Within PBEsol, the (0 1 0) Mg2CdO3 surface (Cc) (10.1 Å thick layer) is found to have a γ_surf of 1.16 J/m^2.
Within vdW-DF3-opt2, the B_Ge defect in Ag2GeS3 (Cmc21) (1 in every 6 substituted) (remark: doubtful: it includes the strain energy of another functional's geometry) is found to have a substitution energy E_sub of 0.32 eV.
Within LDA, the Mg_Ca defect in CaCu3Se3 (R-3) (1 in every 4 substituted) (remark: doubtful: it includes the strain energy of another functional's geometry) is found to have a substitution energy E_sub of 2.09 eV.
La3Au2Si4 (C2/m) was studied in PBEsol, where its K_0 equals 98 GPa.
The C_N defect in Sr4N2BrI (R-3m) (1 in every 8 substituted) was studied in MS-PBEl (remark: doubtful: it includes the strain energy of another functional's geometry), where its substitution energy E_sub equals 3.16 eV.
Within r²SCAN+D3(BJ), MgMn2O8 (P-3m1) (remark: doubtful) is found to have a directionally averaged hole effective mass (harmonic mean) of 2.564 mₑ.
Ca2Mg3Pd (R-3m) was studied in WC, where its mean density of states in a window of roughly ±0.4 eV centred on E_F equals 0.632 states/eV per atom, its Hill-averaged shear modulus G_H equals 22.47 GPa, its VRH-averaged elastic modulus E equals 57.49 GPa, its elastic stiffness constant C11 equals 71.27 GPa, its elastic stiffness constant C12 equals 30.02 GPa and its elastic stiffness constant C13 equals 26.72 GPa.
The Li_Cu defect (6-fold site) in Ni3Cu3S8 (R-3m) (1 in every 6 substituted) was studied in rev-vdW-DF2 (remark: doubtful: it includes the strain energy of another functional's geometry), where its substitution energy E_sub equals -0.90 eV.
The P_Se defect (next to 1 Cr and 2 V) in V3CrSe8 (R-3m) (1 in every 16 substituted) was studied in rVV10, where its unit-cell parameter a equals 6.764 Å, its c equals 18.94 Å, its average of the 3 shortest interatomic distances from the doping site equals 2.355 Å and its relative change in mean atomic volume equals -0.846 %.
Au3Ag9Sn4 (P3m1) was studied in optPBE-vdW (remark: doubtful: it includes the strain energy of another functional's geometry), where its formation energy from the elements equals 0.09 eV per atom.
Within PBEsol, the Te_Se defect in NaCl-type YSe (1 in every 27 substituted) is found to have a mean density of states in a window of roughly ±0.4 eV centred on E_F of 0.455 states/eV per atom.
the (1 1 0) FeCoNi surface (P4/mmm) (6.9 Å thick layer) was studied in optPBE-vdW, where its work function equals 4.75 eV.
the (1 0 0) Fe5O8 surface (C2/m) (9.5 Å thick layer) was studied in HSE12s, where its magnetization M equals 1.38 Bohr magnetons per atom.
Within r2SCAN, the (1 0 1) TaNb4Mn5 surface (P4/mmm) (8.9 Å thick layer) is found to have a work function of 3.79 eV.
A (001)-cut slab of NiCu3 (film thickness ca. 13 Å, Miller–Bravais indices {10-10} in the underlying hexagonal lattice) was studied in HSEsol, where its work function equals 4.67 eV.
Within r2SCAN, the I_Te defect in Na3TeF (Pm-3m) (1 in every 8 substituted) is found to have a unit-cell parameter a of 4.707 Å, an average of the 12 shortest interatomic distances from the doping site of 3.417 Å and a relative change in mean atomic volume of 3.058 %.
The V_As⁰ defect in Hf2AsP (R3m) (cell size N_atoms = 52) was studied in r²SCAN+SOC, where its mean density of states in a window of roughly ±0.4 eV centred on E_F equals 0.247 states/eV per atom.
the (11-20) PdNi3GeSi surface (P3m1) (7.9 Å thick layer) was studied in PBEsol, where its mean density of states in a window of roughly ±0.2 eV centred on E_F equals 0.606 states/eV per atom.
Within r²SCAN+rVV10, SrCaCo4N4 (I422) is found to have a formation energy from the elements of -0.35 eV per atom.
Within r²SCAN+SOC, the (10-10) surface of Y3Pt2AuZn3 (P-62m) (12.6 Å film) is found to have a mean density of states in a window of roughly ±0.2 eV centred on E_F of 0.679 states/eV per atom.
A neutral Ga-on-Al antisite (site 3 of 7) in GaAl7As4Sb4 (R3m) (48-atom cell, from the pure elements) was studied in PET-OMat-S (machine-learned potential), where its formation energy equals 0.08 eV.
Within r2SCAN, the (1 0 0) Hf2WTiO8 surface (Cmm2) (10.0 Å thick layer) (remark: doubtful) is found to have a γ_surf of 1.22 J/m^2.
the (11-20) SrMg2Zn2In2 surface (R-3m) (9.2 Å thick layer) was studied in r2SCAN, where its work function equals 3.79 eV.
The V_Se⁰ defect (site 1 of 3) in a sheet of Hf3TiS5Se3 (cell size N_atoms = 36) was studied in r2SCAN, where its maximum local spin moment equals 0.639 μ_B.